Calculated properties

Pd5Pt2Zn (Pbam)
functional: DFT (r2SCAN)
absorption of a small sphere in water (400 to 700 nm): 15 μm²/μm³
absorption of a small sphere in water (700 to 1350 nm): 3.0 μm²/μm³

tetragonal B2 C1 Rh2 Tb1 (I4/mmm)
functional: DFT (r2SCAN)
absorption of a small sphere in water (400 to 700 nm): 16 μm²/μm³
absorption of a small sphere in water (700 to 1350 nm): 6.6 μm²/μm³

hexagonal Bi1 C2 Hf4 S1 (P-6m2)
functional: DFT (r2SCAN)
absorption of a small sphere in water (400 to 700 nm): 19 μm²/μm³
absorption of a small sphere in water (700 to 1350 nm): 5.0 μm²/μm³

La2AuZn (Fm-3m)
functional: DFT (r2SCAN)
absorption of a small sphere in water (400 to 700 nm): 26 μm²/μm³
absorption of a small sphere in water (700 to 1350 nm): 6.1 μm²/μm³

rhombohedral Au3 Ba1 Si1 (R3m)
functional: DFT (r2SCAN)
absorption of a small sphere in water (400 to 700 nm): 21 μm²/μm³
absorption of a small sphere in water (700 to 1350 nm): 6.7 μm²/μm³

rhombohedral Ba2 Cu6 Ga1 Si1 (R-3m)
functional: DFT (r2SCAN)
absorption of a small sphere in water (400 to 700 nm): 25 μm²/μm³
absorption of a small sphere in water (700 to 1350 nm): 6.0 μm²/μm³

rhombohedral Au1 La2 Rh1 (R-3m)
functional: DFT (r2SCAN)
absorption of a small sphere in water (400 to 700 nm): 18 μm²/μm³
absorption of a small sphere in water (700 to 1350 nm): 4.9 μm²/μm³

orthorhombic Ir6 Nb1 Zn5 (Cmmm)
functional: DFT (r2SCAN)
absorption of a small sphere in water (400 to 700 nm): 10 μm²/μm³
absorption of a small sphere in water (700 to 1350 nm): 6.7 μm²/μm³